DFT results

When the reaction HI* → H* + I* on Ru(0001) precovered with 3.1 Me-amd per nm² (1.59 nm² cell, Me-amd: N,N'-dimethylacetamidinate) is calculated with rev-vdW-DF2 (remark: this method missed its lab check on clean surfaces' barriers; the clean surface's value is doubtful; the saddle is mainly another motion than the bond's breaking; it binds differently on the clean surface; the clean surface's cell may differ in width), the E_TS(covered) − E_TS(clean), both relative to the gas phase is 0.70 eV.
When the elementary step AlH(CH3)2* → Al(CH3)2* + H* on the Al termination of Al3Ti(110) at 8.6 nm⁻² Br precoverage (1.4 nm² surface supercell) is calculated with RPBE//rev-vdW-DF2 (remark: the layer has a lower arrangement that the search missed; the surface itself rearranges; counts from the reactant's rearranged layer; may include a further rebuilding of the surface; a lower path, on which other bonds change too, may exist; it binds differently on the clean surface), the E_TS(covered) − E_TS(clean), both relative to the gas phase is 0.81 eV.
When dissociation of adsorbed H2O into OH* and H* on the Ru/Si-terminated (110) surface of CsCl-type RuSi at an O precoverage of 13.4 nm⁻² (0.97 nm² surface supercell) is calculated with rev-vdW-DF2 (remark: this method missed its lab check on clean surfaces' barriers; the layer has a lower arrangement that the search missed; the surface itself rearranges; the layer rearranges into a higher form than its reference, and a lower one may exist; may include a further rebuilding of the surface), the E_TS(covered) − E_TS(clean), both relative to the gas phase is -0.22 eV.
We ran optB88-vdW//rev-vdW-DF2 on the reaction Ti(N(CH3)2)4* → Ti(CH3NCH2)(N(CH3)2)3* + H* on Si-terminated C54-TiSi2(111) precovered with 13.2 H per nm² (1.82 nm² cell) (remark: the same calculation in rev-vdW-DF2 missed its lab check on clean surfaces' barriers; the layer has a lower arrangement that the search missed; the surface itself rearranges; counts from the reactant's rearranged layer; the search may have missed a lower arrangement of the layer; may include a further rebuilding of the surface) and found that its E_TS(covered) − E_TS(clean), both relative to the gas phase is 0.41 eV.
We ran RPBE//rev-vdW-DF2 on the reaction Ir(CH2CHCHCH2)(Cp)* → Ir(cyclo[CCHCHCHCH])(CH2CHCHCH2)* + H* on Ir(111) precovered with 5.6 NH per nm² (1.61 nm² surface supercell) (remark: the layer has a lower arrangement that the search missed; counts from the reactant's rearranged layer; the top may be too high, as its layer is in a higher form than the reactant's; the search may have missed a lower arrangement of the layer; it binds differently on the clean surface) and found that its E_TS(covered) − E_TS(clean), both relative to the gas phase is 0.39 eV.
When the reaction Rh(EtCp)(CO)2* → Rh(cyclo[C(CHCH3)CHCHCHCH])(CO)2* + H* on Rh(111) precovered with 1.3 (EtCp) per nm² (1.57 nm² surface supercell) is calculated with RPBE//rev-vdW-DF2 (remark: the clean surface's value is doubtful), the E_TS(covered) − E_TS(clean), both relative to the gas phase is 0.35 eV.
When the reaction Ni(tmeda)Cl2* → Ni(tmeda)Cl* + Cl* on Ni/Si-terminated NiSi(111) precovered with 2.6 H per nm² (1.54 nm² cell, tmeda: tetramethylethylenediamine) is calculated with RPBE//rev-vdW-DF2 (remark: may be bound too weakly, as this method favours another spin; it binds differently on the clean surface), the E_TS(covered) − E_TS(clean), both relative to the gas phase is 0.53 eV.
We ran r2SCAN+rVV10//rev-vdW-DF2 on the reaction SiHCl3* → SiHCl2* + Cl* on Si-terminated tetragonal MoSi2(112) precovered with 3.6 (Cp) per nm² (1.65 nm² surface supercell) (remark: the same calculation in rev-vdW-DF2 missed its lab check on clean surfaces' barriers; the barrier may be too high, as the path starts above the reactants' lowest state; the layer rearranges into a higher form than its reference, and a lower one may exist; the search may have missed a lower arrangement of the layer; DFT didn't follow the whole path; the clean surface's cell may differ in width) and found that its E_TS(covered) − E_TS(clean), both relative to the gas phase is 1.23 eV.
When the reaction SiCl4* → SiCl3* + Cl* on Ni-terminated δ-Ni2Si(100) (axes b < a < c) precovered with 2.9 CH2CHCH2 per nm² (1.05 nm² surface supercell) is calculated with RPBE//rev-vdW-DF2 (remark: the layer rearranges into a higher form than its reference, and a lower one may exist; it binds differently on the clean surface; the clean surface's value is doubtful), the E_TS(covered) − E_TS(clean), both relative to the gas phase is 1.56 eV.
When the surface reaction H2(ad) → 2 H(ad) on Mo(321) with coadsorbed (CH3)3CN (3.0 nm⁻²) (1.67 nm² surface supercell) is calculated with rev-vdW-DF2 (remark: this method missed its lab check on clean surfaces' barriers; the layer has a lower arrangement that the search missed; the layer rearranges into a higher form than its reference, and a lower one may exist; the search may have missed a lower arrangement of the layer; the clean surface's cell may differ in width), the E_TS(covered) − E_TS(clean), both relative to the gas phase is 0.22 eV.
We ran r2SCAN+rVV10//rev-vdW-DF2 on SiH2Cl2* scission to SiHCl2* + H* on Si-terminated RhSi (011) (MnP structure type, axis convention b < a < c) precovered by 10.1 F nm⁻² (1.58 nm² surface supercell) (remark: the same calculation in rev-vdW-DF2 missed its lab check on clean surfaces' barriers; the layer has a lower arrangement that the search missed; the surface itself rearranges; counts from the reactant's rearranged layer; may include a further rebuilding of the surface; it binds differently on the clean surface) and found that its E_TS(covered) − E_TS(clean), both relative to the gas phase is 0.05 eV.
When the reaction Ru(acac)2(CO)2* → Ru(acac)(CO)2* + acac* on Al-terminated RuAl(100) precovered with 4.3 C2H5 per nm² (1.61 nm² cell, acac: acetylacetonate) is calculated with RPBE//rev-vdW-DF2 (remark: the clean surface was searched harder than the layer; only an estimate, as no saddle converged; it binds differently on the clean surface; the top lies below the separated reactants or products), the E_TS(covered) − E_TS(clean), both relative to the gas phase is 2.82 eV.